DFT results

compound  space group  theory  remark  enthalpy of mixing ΔH_mix from the I-4 end members Ag2CdGeTe4 and Ag2CdGeS4 [meV per atom]
monoclinic Ag2CdGeTe2S2  C2  revPBE0  doubtful: it includes the strain energy of another functional's geometry  30.43